Simulation summary

## TiN(111)/o-Hf0.5Zr0.5O2/TiN(111) heterostructure with extra O at an areal density of 5.6 nm⁻², O atom (bonded to 3 Ti at 2.08 to 2.16 Å, 1 Al at 2.11 Å and 1 Hf at 2.15 Å; bonded to the added Al; 1.2 Å outside the electrode's outer plane that the polarization points towards) at Al on N's site (in the electrode's outer plane that the polarization points towards) in a stack
r2SCAN ΔSCF results
remark: atoms' shifts narrowly missed their lab check; one small model of the interface; the oxide has a head-to-head domain wall; includes a wider rearrangement of the stack; atoms move off their sites; the shift's zero is unsure by a few tenths of an eV
core-level O 1s binding-energy shift (relative to the mean line 3 to 5.5 Å from the metal in the orthorhombic Hf0.5Zr0.5O2 without the defect): 0.04 eV

## metal-insulator-metal stack of amorphous HfO2 and amorphous SiO2 with TiN(001) electrodes (oxygen excess of 1.7 nm⁻²), O atom (bonded to 2 Hf at 2.03 to 2.13 Å and 1 Ti at 2.08 Å; 2.8 Å from the defect's centre; 2.1 Å into the amorphous HfO2 from the electrode's outer plane) at an O vacancy (2.1 Å into the amorphous HfO2 from the electrode's outer plane) in a stack
PBEsol ΔSCF on r2SCAN geometries results
remark: atoms' shifts narrowly missed their lab check; one small model of the interface; includes a wider rearrangement of the stack; atoms move off their sites
O 1s binding energy shift with respect to the same atom without the defect: -0.03 eV
initial-state component of the O 1s CLS vs. the same atom in the defect-free cell: -0.01 eV
final-state contribution to the O 1s core-level shift relative to the same atom without the defect: -0.02 eV

## amorphous phase of In-Ga-Zn-O with 1:4:1 cation stoichiometry, O atom (neighbours Ga at 1.84 Å (which has 5 O), Zn at 1.99 Å (4 O), In at 2.20 Å (6 O), In at 2.52 Å (6 O); 3.57 Å from the defect) at interstitial H (charge -1; as H on metal; nearest metals Ga at 1.6 Å, Ga at 2.2 Å, Ga at 3.2 Å, Ga at 3.3 Å and In at 3.4 Å)
r2SCAN ΔSCF results
remark: not checked against measurements; a learned potential made the glass; usually not the lowest form at this charge; includes a lasting rearrangement of the glass; without the cell's charged background, about 0.2 eV higher per unit of positive charge
core-electron binding energy shift ΔCEBE of O 1s from the O mean in the defect-free film: -0.51 eV

## amorphous phase of In-Ga-Zn-O with 5:1:6 cation stoichiometry, O atom (neighbours Zn at 1.98 Å (which has 4 O), Zn at 2.00 Å (4 O), In at 2.04 Å (4 O); 3.4 Å from the defect) at interstitial H (charge -1; as H on metal; nearest metals Zn at 1.6 Å, In at 2.0 Å, Zn at 3.0 Å, Ga at 3.1 Å and Zn at 3.2 Å)
HSE06 ΔSCF on r2SCAN geometries results
remark: not checked against measurements; a learned potential made the glass; usually not the lowest form at this charge; without the cell's charged background, about 0.2 eV higher per unit of positive charge
core-electron binding energy shift ΔCEBE of O 1s from the O mean in the defect-free film: -0.22 eV

## a-InGaZnO4 at a low density of 5.24 g/cm³, O atom (of a hydroxyl; neighbours In at 2.22 Å (which has 5 O), In at 2.23 Å (6 O), In at 2.41 Å (3 O); H at 0.972 Å; 0.97 Å from the defect) at interstitial H (charge -1; as a hydroxyl; nearest metals In at 2.5 Å, In at 2.7 Å, Zn at 2.8 Å, In at 2.8 Å and In at 3.1 Å)
HSE06 ΔSCF on r2SCAN geometries results
remark: a learned potential made the glass; metals trap two of the electrons, and in HSE06 such forms are almost never as stable as charge +1; includes a lasting rearrangement of the glass; without the cell's charged background, about 0.2 eV higher per unit of positive charge
core-electron binding energy shift ΔCEBE of O 1s from the O mean in the defect-free film: 1.47 eV

## ordered Hf0.5Zr0.5O2 (Pc), pair made of H at an interstitial site and a substitutional Al impurity at the Zr site, polar orthorhombic phase, Hf and Zr in alternate (001) planes, charge -2, atom: O with 1 Al at 2.00 Å, 2 Hf at 2.10 to 2.24 Å and 1 Zr at 2.39 Å, 2.0 Å from the defect
r2SCAN ΔSCF results
remark: such values missed their lab check
O 1s binding energy shift with respect to the corresponding site in the pristine bulk: -0.54 eV
O 1s core-level shift with respect to the site-averaged pristine bulk value: -0.32 eV
O 1s BE shift due to initial-state effects, relative to the same lattice site in the pristine bulk: -0.61 eV
ΔE_B(O 1s) due to final-state effects (vs. the same site in the pristine host): 0.07 eV

## Al-doped HfO2/SiO2 gate stack on Si(001), O atom (bonded to 1 Si at 1.63 Å, 1 Al at 1.82 Å and 1 Hf at 2.23 Å; 0.2 Å into the amorphous HfO2 from the SiO2/HfO2 interface nearest the channel's lower face) in a stack
HSE06 ΔSCF results
remark: atoms' shifts narrowly missed their lab check; one small model of the interface; includes this model's interface dipole
O 1s binding energy minus its mean inside the amorphous SiO2 on the top side of the channel: 0.54 eV

## α-quartz SiO2 (P3221), vacancy of O next to a vacancy of O, charge 0, atom: O with 2 Si at 1.61 Å, 5.3 Å from the defect
PBEsol ΔSCF on r2SCAN geometries results
remark: such values missed their lab check
binding-energy shift of the O 1s photoemission peak from its position in the defect-free material: -0.06 eV

## SiO2 on the polar faces of 4H-SiC, O atom (bonded to 2 Si at 1.62 Å with an angle of 166°; 2.3 Å from the defect's centre; 1.8 Å into the amorphous SiO2 from the interface at the C face (000-1) of 4H-SiC) at interstitial H (charge 0; spin moment 1 μB; 0.3 Å into the amorphous SiO2 from the interface at the C face (000-1) of 4H-SiC) in a stack
PBEsol ΔSCF on HSE06 geometries results
remark: atoms' shifts narrowly missed their lab check; one small model of the interface; the mean of any spin-split line
O 1s binding energy shift with respect to the same atom without the defect: 0.04 eV

## amorphous In-Zn oxide (In:Zn = 2:1), O atom (of a hydroxyl; neighbours Zn at 2.04 Å (which has 4 O), In at 2.21 Å (6 O), In at 2.27 Å (5 O); H at 0.981 Å; 0.98 Å from the defect) at interstitial H (charge +1; as a hydroxyl; nearest metals Zn at 2.4 Å, Zn at 2.5 Å, In at 2.6 Å, In at 2.7 Å and In at 2.9 Å)
LAK ΔSCF on r2SCAN geometries results
remark: a learned potential made the glass; without the cell's charged background, about 0.2 eV higher per unit of positive charge
core-electron binding energy shift ΔCEBE of O 1s from the O mean in the defect-free film: 2.41 eV

## all-amorphous HfO2-on-InGaZn4O7 stack, mean line of the regular O atoms inside the amorphous HfO2 in a stack
HSE06 ΔSCF results
remark: one small model of the interface; includes this model's interface dipole
O 1s binding energy shift relative to the average inside the amorphous InGaZn4O7: -0.56 eV

## amorphous Al2O3 between Mo(110) electrodes with 6.2 more O per nm², O atom (bonded to 2 Al at 1.75 to 1.79 Å and 1 Mo at 2.15 Å; 2.2 Å into the amorphous Al2O3 from the electrode's outer plane) in a stack
r2SCAN ΔSCF results
remark: atoms' shifts narrowly missed their lab check; one small model of the interface; the stack has a lower, rebuilt form; the shift's zero is unsure by a few tenths of an eV
O 1s BE shift (reference: mean peak position in amorphous Al2O3, 3–5.5 Å from the metal): -0.95 eV

## amorphous In-Ga-Zn oxide (In:Ga:Zn = 10:1:1), O atom (neighbours In at 2.11 Å (which has 5 O), In at 2.19 Å (6 O), In at 2.24 Å (5 O), In at 2.33 Å (6 O)), defect-free, quenched sample 1
r2SCAN ΔSCF results
remark: not checked against measurements; a learned potential made the glass
core-electron binding energy shift ΔCEBE of O 1s from the O mean in the defect-free film: 0.02 eV

## amorphous phase of In-Ga-Zn-O with 1:2:1 cation stoichiometry, O atom (neighbours Ga at 1.84 Å (which has 4 O), Ga at 1.92 Å (4 O), Zn at 2.03 Å (4 O); 2.14 Å from the defect) at an O vacancy (charge 0; the missing O was bonded to 1 In, 2 Ga and 1 Zn; nearest metals Ga at 1.6 Å, In at 1.7 Å, Ga at 2.1 Å, Zn at 2.5 Å and Zn at 3.6 Å)
HSE06 ΔSCF on r2SCAN geometries results
remark: not checked against measurements; a learned potential made the glass
core-electron binding energy shift ΔCEBE of O 1s from the O mean in the defect-free film: -0.26 eV

## clean Rh(111), O atom (in C4MoO4; bonded to C; O-C 1.17 Å) of reacted Mo(CO)6 (split into C4MoO4 (on Rh) and 2 × CO (on Rh)), coverage 1.01 per nm²
RPBE ΔSCF on r2SCAN+rVV10 geometries results
remark: not checked against measurements; other products may be lower
O 1s XPS chemical shift (work function of the adsorbate-free surface added) from O bound to C in gas-phase molybdenum hexacarbonyl: -3.66 eV

## SiO2 on Si(110), O atom (bonded to 2 Si at 1.63 to 1.64 Å with an angle of 141°; 1.6 Å from the defect's centre; 0.5 Å into the Si from the interface) at a Si vacancy (charge +1; spin moment 1 μB; 1.0 Å into the Si from the interface) in a stack
HSE06 ΔSCF results
remark: atoms' shifts narrowly missed their lab check; one small model of the interface; the mean of any spin-split line; atoms move off their sites
O 1s binding energy shift with respect to the same atom without the defect: 0.94 eV

## clean (100) surface of TiN, O atom (bonded to C and Hf, and to Ti of the surface; one of 4 alike) of intact adsorbed Hf(OMe)4, coverage 0.86 per nm²
r2SCAN ΔSCF on r2SCAN+rVV10 geometries results
remark: not checked against measurements; the hole is probably overscreened in this small cell
core-level O 1s binding-energy shift (relative to O bonded to C and Hf in gaseous Hf(OMe)4, after adding the adsorbate-free surface's work function): -1.66 eV
final-state (screening) part of the O 1s shift (relative to O bonded to C and Hf in gaseous Hf(OMe)4, after adding the adsorbate-free surface's work function): -2.16 eV

## clean Si(100)-p(2×2) with buckled dimers, O atom (bonded to C; 4.2 Å above the adsorbate-free surface's top heavy atom; one of 3 alike) of intact adsorbed Mo(CO)6, coverage 0.85 per nm²
r2SCAN ΔSCF on r2SCAN+rVV10 geometries results
remark: not checked against measurements; at best metastable, as a reacted form is lower; less sure, as electrons probably drifted into a level that the hole pulls down
core-level O 1s binding-energy shift (relative to O bonded to C in gaseous hexacarbonylmolybdenum): -1.15 eV
final-state (screening) part of the O 1s shift (relative to O bonded to C in gaseous hexacarbonylmolybdenum): -1.33 eV

## amorphous In-Ga-Zn oxide (In:Ga:Zn = 2:2:1), O atom (of a hydroxyl; neighbours Ga at 2.06 Å (which has 5 O), Zn at 2.09 Å (5 O), Zn at 2.10 Å (4 O); H at 0.992 Å; 0.99 Å from the defect) at interstitial H (charge -1; as a hydroxyl; nearest metals Zn at 2.5 Å, Ga at 2.5 Å, In at 2.8 Å, Zn at 2.8 Å and In at 3.0 Å)
LAK ΔSCF on r2SCAN geometries results
remark: a learned potential made the glass; metals trap two of the electrons, and in HSE06 such forms are almost never as stable as charge +1; without the cell's charged background, about 0.2 eV higher per unit of positive charge
core-electron binding energy shift ΔCEBE of O 1s from the O mean in the defect-free film: 1.05 eV

## clean α-Al2O3(0001), O atom (in C2H3O2; bonded to C; accepting an H bond from O) of reacted acetic acid (split into C2H3O2 (on Al) and H (on O)), coverage 0.73 per nm²
PBEsol ΔSCF on r2SCAN+rVV10 geometries results
remark: not checked against measurements; other products may be lower
O 1s core-electron binding energy shift (ΔCEBE) relative to O bound to C in an isolated AcOH molecule: -1.10 eV

## amorphous phase of In-Ga-Zn-O with 1:1:4 cation stoichiometry, O atom (neighbours Zn at 1.91 Å (which has 4 O), Zn at 1.96 Å (4 O), Zn at 2.00 Å (4 O), Zn at 2.11 Å (4 O); 3.46 Å from the defect) at an O vacancy holding one H (charge +1; as H on metal; the missing O was bonded to 4 Zn; nearest metals Zn at 2.1 Å, Zn at 2.3 Å, Zn at 2.4 Å, Zn at 2.6 Å and Zn at 3.3 Å)
LAK ΔSCF on r2SCAN geometries results
remark: not checked against measurements; a learned potential made the glass; includes a lasting rearrangement of the glass; without the cell's charged background, about 0.2 eV higher per unit of positive charge
core-electron binding energy shift ΔCEBE of O 1s from the O mean in the defect-free film: 0.03 eV

## amorphous indium zinc oxide with an atomic In:Zn ratio of 1:1, O atom (neighbours Zn at 2.05 Å (which has 5 O), In at 2.11 Å (4 O), In at 2.28 Å (6 O), In at 2.32 Å (4 O); 2.62 Å from the defect) at an O vacancy holding two H (charge 0; as two H on metals; the missing O was bonded to 4 In; nearest metals In at 2.1 Å, In at 2.2 Å, In at 2.2 Å, In at 2.3 Å and Zn at 3.5 Å)
r2SCAN ΔSCF results
remark: not checked against measurements; a learned potential made the glass
core-electron binding energy shift ΔCEBE of O 1s from the O mean in the defect-free film: 0.03 eV

## Al2O3 on In0.5Ga0.5As(110), O atom (bonded to 2 Al at 1.76 to 1.89 Å and 1 Ga at 2.05 Å; 1.0 Å into the amorphous Al2O3 from the interface) in a stack
HSE06 ΔSCF results
remark: atoms' shifts narrowly missed their lab check; one small model of the interface; the alloy is an ordered stand-in
O 1s binding energy shift relative to the average inside the amorphous Al2O3: -1.40 eV

## amorphous phase of In-Ga-Zn-O with 1:3:2 cation stoichiometry, O atom (neighbours Ga at 1.80 Å (which has 4 O), Zn at 1.99 Å (4 O), In at 2.06 Å (4 O); 2.81 Å from the defect) at interstitial H (charge -1; as H on metal; nearest metals In at 1.8 Å, Ga at 2.7 Å, Ga at 2.7 Å, Zn at 2.8 Å and Zn at 2.9 Å)
LAK ΔSCF on r2SCAN geometries results
remark: not checked against measurements; a learned potential made the glass; usually not the lowest form at this charge; without the cell's charged background, about 0.2 eV higher per unit of positive charge
core-electron binding energy shift ΔCEBE of O 1s from the O mean in the defect-free film: -0.54 eV